Computed values

crystal  symmetry  method  remark  highest optical phonon frequency at Γ [1/cm]
SnNbBa2O6  P4/mmm  MACE-MPA-0 (machine-learned potential)  without LO-TO splitting  497